Computed values

When Sn_4 cluster on 1L-MoSe2 (putative global minimum, unreacted with the surface) is calculated with r²SCAN+rVV10 in VASP (remark: this method missed its lab check; a much lower form may have been missed; the heaped form may be barely stable, or a saddle; the flat form isn't level), the average binding energy per atom of the supported cluster, free-atom reference (positive = bound) is 2.48 eV.
We ran r²SCAN+rVV10 on Sb_4 on bare Ge(100)-p(2×2) featuring buckled surface dimers, no passivation (putative global minimum, unreacted with the surface) (remark: this method missed its lab check) and found that its average binding energy per atom of the supported cluster, free-atom reference (positive = bound) is 3.22 eV and its splitting energy into 2-atom + 2-atom adsorbed clusters is -0.20 eV.